Simulation summary

## gas-phase reaction GaH2(SH) → GaH2 + SH
ωB97M-V//PBE0-D3(BJ) results
remark: not checked against measurements
bond dissociation enthalpy at 298 K: 367.5 kJ/mol
reaction free energy at 298 K and 1 bar: 325 kJ/mol
reaction free energy at 500 K and 1 bar: 296 kJ/mol
reaction free energy at 700 K and 1 bar: 268 kJ/mol

## amorphous In-Ga oxide (In:Ga = 1:2), O atom (bonded to 2 Ga; 3.71 Å from the defect) at interstitial H (charge -1; as a hydroxyl; nearest metals In at 2.6 Å, In at 2.7 Å, Ga at 2.9 Å, Ga at 3.0 Å and Ga at 3.2 Å)
HSE06 on r2SCAN geometries results
remark: such values missed their lab check; a learned potential made the glass; metals trap two of the electrons, and in HSE06 such forms are almost never as stable as charge +1; includes a lasting rearrangement of the glass
¹⁷O quadrupolar coupling constant C_Q: 5.60 MHz